First-principles data

| Formula | Space group | Theory | net spin moment [μB/atom] |
|---|---|---|---|
| BaZnAsH | P3m1 | PBE | 0.00 |
| K2LiScBr6 | Fm-3m, No. 225 | r2SCAN+rVV10 | 0.00 |
| MoPt2-type VPt2 | Immm | r2SCAN | 0.00 |
| sodium aluminate (NaAlO2) | P63/mmc, No. 194 | r2SCAN | 0.00 |
| Ba5Sr2Pd | I4/m, No. 87 | r2SCAN | 0.00 |
| Tl4SnSBr4 | Pm, No. 6 | r2SCAN+rVV10 | 0.00 |
| BeV2O6 | I4/mmm, No. 139 | r2SCAN | 0.00 |
| Ba4N2Se | P2/m | r2SCAN | 0.00 |